{"compound": "Fe9F31", "space_group": "P1", "system": "transition: Curie", "method": "HSE06 fit to orders", "mean-field TC from exchange constants fitted to HSE06 energies of magnetic configurations [K]": 561, "Weiss temperature θ from exchange constants fitted to HSE06 spin-configuration energies [K]": -514, "magnon band width W_mag (HSE06 fit to spin configurations) [meV]": 62, "spin stiffness D (HSE06, fit to magnetic orderings) [meV Å²]": 961}
{"compound": "Cr4SeS5", "space_group": "C2", "system": "transition: Curie", "method": "HSE06 fit to orders", "mean-field TC from exchange constants fitted to HSE06 energies of magnetic configurations [K]": 345, "Weiss temperature θ from exchange constants fitted to HSE06 spin-configuration energies [K]": 344, "magnon band width W_mag (HSE06 fit to spin configurations) [meV]": 98, "spin stiffness D (HSE06, fit to magnetic orderings) [meV Å²]": 160}